Computed values

r2SCAN+U and HSE06 gives SrNi3C4O12 (R32) (remark: signs depend on the cell's orientation) a piezoelectric strain coefficient (d11) of 7.7 pC/N and a piezoelectric strain coefficient (d14) of -14.2 pC/N.
r2SCAN meta-GGA predicts that zinc-blende gallium nitride has an electron Frohlich coupling of 0.420, an electron polaron binding of 38 meV, an electron polaron mass of 0.19 m_e, a hole Frohlich coupling of 0.960, a hole polaron binding of 88 meV and a hole polaron mass of 1.2 m_e.